Calculated properties

| Formula | Case | Functional | Remark | Initial-state Zn 1s binding-energy shift (relative to its element's mean in the defect-free film) [eV] | Initial-state Zn 1s binding-energy shift (relative to the same atom without the defect) [eV] |
|---|---|---|---|---|---|
| amorphous In-Zn-O with In:Zn = 1:3 | Zn atom (bonded to 4 O; 2.91 Å from the defect) at interstitial H (charge +1; as a hydroxyl; nearest metals Zn at 2.3 Å, Zn at 2.5 Å, In at 2.6 Å, In at 2.9 Å and Zn at 2.9 Å) | r²SCAN | not checked against measurements; a learned potential made the glass; includes a lasting rearrangement of the glass; without the cell's charged background, about 0.2 eV higher per unit of positive charge; with the core hole its sign may differ | 0.17 | 0.25 |
| non-crystalline In–Ga–Zn oxide with [In]:[Ga]:[Zn] = 2:1:3 | Zn atom (bonded to 4 O; to 3 O without the defect; 3.64 Å from the defect) at interstitial H (charge -1; as H on metal; nearest metals Zn at 1.6 Å, In at 1.9 Å, In at 3.1 Å, In at 3.3 Å and Zn at 3.5 Å) | r²SCAN | not checked against measurements; a learned potential made the glass; usually not the lowest form at this charge; without the cell's charged background, about 0.2 eV higher per unit of positive charge; with the core hole its sign may differ | 0.10 | -0.71 |
| non-crystalline In–Ga–Zn oxide with [In]:[Ga]:[Zn] = 1:3:6 | Zn atom (bonded to 4 O; 3.52 Å from the defect) at an O vacancy (charge +2; the missing O was bonded to 1 Ga and 3 Zn; nearest metals Zn at 2.0 Å, Zn at 2.1 Å, Zn at 2.1 Å, Ga at 2.5 Å and Zn at 3.2 Å) | r²SCAN | not checked against measurements; a learned potential made the glass; without the cell's charged background, about 0.2 eV higher per unit of positive charge; with the core hole its sign may differ | -0.04 | 0.01 |
| amorphous Ga-Zn-O with Ga:Zn = 1:2 | Zn atom (bonded to 5 O; 3.58 Å from the defect) at an O vacancy (charge +2; the missing O was bonded to 1 Ga and 2 Zn; nearest metals Zn at 1.8 Å, Ga at 1.9 Å, Zn at 2.2 Å, Ga at 3.1 Å and Zn at 3.4 Å) | r²SCAN | not checked against measurements; a learned potential made the glass; includes a lasting rearrangement of the glass; without the cell's charged background, about 0.2 eV higher per unit of positive charge; with the core hole its sign may differ | -0.22 | -0.10 |
| amorphous Ga-Zn-O with Ga:Zn = 1:5 | Zn atom (bonded to 3 O; 3.92 Å from the defect) at an O vacancy (charge 0; the missing O was bonded to 1 Ga and 3 Zn; nearest metals Zn at 1.6 Å, Ga at 1.6 Å, Zn at 2.4 Å, Zn at 2.4 Å and Ga at 3.2 Å) | r²SCAN | not checked against measurements; a learned potential made the glass; with the core hole its sign may differ | 0.60 | -0.04 |
| non-crystalline In–Ga–Zn oxide with [In]:[Ga]:[Zn] = 2:1:2 | Zn atom (bonded to 3 O; to 4 O without the defect; 1.76 Å from the defect) at an O vacancy (charge 0; the missing O was bonded to 3 In and 1 Zn; nearest metals In at 1.7 Å, Zn at 1.8 Å, In at 2.1 Å, In at 2.6 Å and Zn at 3.5 Å) | r²SCAN | not checked against measurements; a learned potential made the glass; with the core hole its sign may differ | 0.97 | 0.80 |
| amorphous In-Zn-O with In:Zn = 1:1 | Zn atom (neighbours O at 1.93, 1.96 and 2.11 Å; H at 1.70 Å; nearest metal Zn at 2.62 Å; 1.7 Å from the defect) at interstitial H (charge -1; as H on metal; nearest metals Zn at 1.7 Å, Zn at 1.7 Å, Zn at 2.1 Å, In at 3.4 Å and Zn at 3.5 Å) | r²SCAN | not checked against measurements; a learned potential made the glass; usually not the lowest form at this charge; includes a lasting rearrangement of the glass; without the cell's charged background, about 0.2 eV higher per unit of positive charge; with the core hole its sign may differ | 0.68 | 0.39 |
| amorphous In-Zn oxide (In:Zn = 1:5) | Zn atom (bonded to 5 O; 2.77 Å from the defect) at interstitial H (charge +1; as a hydroxyl; nearest metals In at 2.5 Å, Zn at 2.5 Å, Zn at 2.6 Å, Zn at 2.8 Å and Zn at 2.8 Å) | r²SCAN | not checked against measurements; a learned potential made the glass; includes a lasting rearrangement of the glass; without the cell's charged background, about 0.2 eV higher per unit of positive charge; with the core hole its sign may differ | -0.40 | 0.10 |
| amorphous InGaZnO4 (cooled at 270 K/ps) | Zn atom (bonded to 4 O; to 3 O without the defect; 3.43 Å from the defect) at an O vacancy with one H 4.0 Å away (charge -1; as H on metal; the missing O was bonded to 2 In and 1 Ga; the metals nearest to the vacant site are Zn at 1.7 Å, In at 2.0 Å, In at 2.5 Å, Zn at 3.0 Å and Ga at 3.5 Å) | r²SCAN | not checked against measurements; a learned potential made the glass; it may ionize in a larger cell; metals trap two of the electrons, and in HSE06 such forms are almost never as stable as charge +1; without the cell's charged background, about 0.2 eV higher per unit of positive charge; with the core hole its sign may differ | -0.48 | -1.18 |
| non-crystalline In–Ga–Zn oxide with [In]:[Ga]:[Zn] = 5:1:6 | Zn atom (bonded to 4 O; 3.69 Å from the defect) at an O vacancy with one H 2.6 Å away (charge -1; as H on metal; the missing O was bonded to 2 In and 2 Zn; the metals nearest to the vacant site are In at 1.6 Å, In at 1.9 Å, Zn at 2.6 Å, Zn at 2.7 Å and Zn at 2.9 Å) | r²SCAN | not checked against measurements; a learned potential made the glass; it may ionize in a larger cell; metals trap two of the electrons, and in HSE06 such forms are almost never as stable as charge +1; without the cell's charged background, about 0.2 eV higher per unit of positive charge; with the core hole its sign may differ | -0.17 | -0.26 |
| amorphous In-Zn-O with In:Zn = 1:2 | Zn atom (bonded to 4 O; 2.66 Å from the defect) at an O vacancy holding two H (charge 0; as two H on metals; the missing O was bonded to 1 In and 3 Zn; nearest metals Zn at 1.9 Å, Zn at 2.0 Å, In at 2.1 Å, Zn at 2.7 Å and Zn at 2.9 Å) | r²SCAN | not checked against measurements; a learned potential made the glass; with the core hole its sign may differ | 1.17 | 0.68 |
| amorphous In-Zn-O with In:Zn = 2:1 | Zn atom (bonded to 4 O; 2.34 Å from the defect) at an O vacancy with one H 3.7 Å away (charge -1; as H on metal; the missing O was bonded to 1 In and 2 Zn; the metals nearest to the vacant site are Zn at 1.7 Å, In at 1.8 Å, Zn at 1.8 Å, Zn at 3.0 Å and In at 3.4 Å) | r²SCAN | not checked against measurements; a learned potential made the glass; it may ionize in a larger cell; metals trap two of the electrons, and in HSE06 such forms are almost never as stable as charge +1; without the cell's charged background, about 0.2 eV higher per unit of positive charge; with the core hole its sign may differ | 0.31 | 0.06 |